{"compound": "Y2TaAsO8", "space_group": "#8", "system": "under biaxial strain of -3% in the (100) plane", "method": "PBE", "maximum first-shell bond length around oxygen [Å]": 2.291, "lattice strain Δd/d_0 of the (100) planes [%]": 3.785}
{"compound": "Ni4AgCuSn2", "space_group": "#6", "system": "+3% shear, axes [001] and [010]", "method": "PBEsol", "mean nearest-neighbour (NN) spacing [Å]": 2.567, "minimum first-shell coordination distance d_min of Sn [Å]": 2.576, "maximum first-shell bond length around tin [Å]": 2.806}